Calculated properties

r²SCAN+rVV10 run on Fm-3m HoTe(100)/P6_3mc AlN(10-10) junction (remark: this method failed a lab check: work of separation) finished: interface separation energy = 1.25 J/m^2
r²SCAN with HSE06 band edges run on Na on Si(110) (remark: this method failed a lab check: a barrier's change between two nitrides or other such compounds on Si or Ge) finished: electron injection barrier = 0.692 eV, hole injection barrier = 0.427 eV [experimental value: Na on Si: Schottky barrier for electrons = 0.43 eV (300 K, n-type)]
r²SCAN with HSE06 band edges run on NiSi on Ga2AsSb(110) (remark: this method failed a lab check: a barrier's change between two contacts on one III–V crystal; this method failed a lab check: a barrier's change between two nitrides or other such compounds on Si or Ge) finished: electron injection barrier = 0.0183 eV, hole injection barrier = 0.393 eV
r²SCAN+rVV10 with HSE06 band edges run on P4/mmm TiAl(110) on top of P4_2/mnm MgSb2O6(100) (remark: this method failed a lab check: a barrier's change between two metals on one substrate) finished: electron injection barrier = -0.209 eV, hole injection barrier = 3.48 eV